1. tetragonal ZnMgTe2 [P-4m2]: revPBE (remark: doubtful: it includes the strain energy of another functional's geometry) mixing energy relative to MgTe and ZnTe in the F-43m structure 23.25 meV per atom